* Ca5LaPd6 [No. 65]: DFT (r2SCAN) N(EF) 0.27 per eV per atom
* Mn12P7Tb2 [No. 174]: DFT (r2SCAN) N(EF) 0.53 per eV per atom